* YAlN2 [P3m1], +3% biaxial strain in the (0001) plane: PBEsol+SOC (remark: doubtful) hole conductivity effective mass (directional harmonic mean) 1.806 m_0
* AlBN2 [R3m]: DFT-LDA hole conductivity effective mass (directional harmonic mean) 0.893 m_0